wz-ZnO, (0001) epitaxial film, in-plane biaxial strain +3% by r2SCAN+rVV10 (remark: not checked against measurements) -> k_t^2 18.6 %
wurtzite-structure AlN with 16.7% of its cation sites occupied by In, (0001) film, biaxial strain ε = -1%, one quasi-random cation arrangement in an Al40In8N48 cell by GGA-PBEsol (remark: the same calculation in r2SCAN+rVV10 missed its lab check) -> k_t^2 4.4 %
Sr-Si co-doped wurtzite AlN with 4.17% Sr and 4.17% Si on the cation sites, stress-free, Al44Sr2Si2N48 SQS supercell, one configuration by DFT-LDA (remark: the same calculation in r2SCAN+rVV10 missed its lab check) -> k_t^2 7.4 %
wurtzite Al0.67Sc0.33N with Lu on 4.17% of the cation sites, stress-free, one quasi-random Al30Sc16Lu2N48 cell by HSE (remark: the same calculation in r2SCAN+rVV10 missed its lab check) -> k_t^2 23.4 %
wz-AlN with Zr and compensating vacancies on 6.25% and 2.08% of the cation lattice sites, respectively, (0001) film, biaxial strain ε = +1%, one quasi-random cation arrangement in an Al44Zr3N48 cell by DFT-LDA (remark: the same calculation in r2SCAN+rVV10 missed its lab check) -> k_t^2 16.3 %
wurtzite-structure GaN with 16.7% of its cation sites occupied by In, (0001) film, biaxial strain ε = -3%, one quasi-random cation arrangement in a Ga40In8N48 cell by DFT-LDA (remark: not checked against measurements) -> k_t^2 0.8 %
wurtzite-structure GaN with 33.3% of its cation sites occupied by La, (0001) film, biaxial strain ε = +3%, one quasi-random cation arrangement in a Ga32La16N48 cell by r2SCAN+rVV10 (remark: not checked against measurements) -> k_t^2 3.6 %
wurtzite-structure AlN with 33.3% of its cation sites occupied by Ga, stress-free, Al32Ga16N48 SQS supercell, one configuration by r²SCAN (remark: the same calculation in r2SCAN+rVV10 missed its lab check) -> k_t^2 3.8 %
lanthanum-doped wurtzite AlN (8.33% of cation sites) with dopants only in alternate basal planes, supercell of Al44La4N48, σ_ij = 0 for all components by r2SCAN+rVV10 (remark: this method missed its lab check) -> k_t^2 4.5 %
wurtzite-structure ZnO with 8.33% of its cation sites occupied by Ca, stress-free, Zn44Ca4O48 SQS supercell, one configuration by DFT-LDA (remark: not checked against measurements) -> k_t^2 10.8 %
wurtzite GaN with Mg on 12.5% of the cation sites and Mo on 4.17% of the cation sites, stress-free, one quasi-random Ga40Mg6Mo2N48 cell by HSE (remark: not checked against measurements) -> k_t^2 2.2 %
wurtzite-structure Al0.75Sc0.25N with 16.7% of its cation sites occupied by La, (0001) film, biaxial strain ε = +1%, one quasi-random cation arrangement in an Al28Sc12La8N48 cell by DFT-LDA (remark: the same calculation in r2SCAN+rVV10 missed its lab check) -> k_t^2 19.0 %
wurtzite-structure AlN with 25% of its cation sites occupied by Gd, stress-free, Al36Gd12N48 SQS supercell, one configuration by r²SCAN (remark: the same calculation in r2SCAN+rVV10 missed its lab check) -> k_t^2 8.2 %
wurtzite-structure AlN with 33.3% of its cation sites occupied by La, (0001) film, biaxial strain ε = -2%, one quasi-random cation arrangement in an Al32La16N48 cell by r2SCAN+rVV10 (remark: this method missed its lab check) -> k_t^2 1.5 %
Be-Ge co-doped wurtzite AlN with 8.33% Be and 8.33% Ge on the cation sites, stress-free, Al40Be4Ge4N48 SQS supercell, one configuration by r2SCAN+rVV10 (remark: this method missed its lab check) -> k_t^2 5.7 %
In-doped wurtzite AlN with In on 8.33% of cation sites, filling adjacent (0001) planes one after another, supercell of Al44In4N48, σ_ij = 0 for all components by GGA-PBEsol (remark: the same calculation in r2SCAN+rVV10 missed its lab check) -> k_t^2 6.6 %